HgS (P63mc), Ga_Hg (site 2 of 3), site fraction 1/18
functional: DFT (PBE)
a-axis length: 4.235 Å
lattice parameter c: 20.67 Å
average distance from the impurity site to the 4 nearest atoms: 2.357 Å
relative change in volume per atom: -0.588 %

half-Heusler NbCoSb (F-43m), Sn substituting for Sb, 1 in 8
functional: rev-vdW-DF2
average DOS within approximately ±0.4 eV of the Fermi level: 1.184 states/eV per atom

AgAu6 (001) (C2/m), t_film = 19.1 Å
functional: PBE+D3
remark: doubtful: the k-mesh, or the interpolation on it, may be too coarse
average DOS within approximately ±0.2 eV of the Fermi level: 0.263 states/eV per atom

gamma-MoC (11-20), t_film = 5.8 Å
functional: DFT (PBEsol)
average DOS within approximately ±0.2 eV of the Fermi level: 0.559 states/eV per atom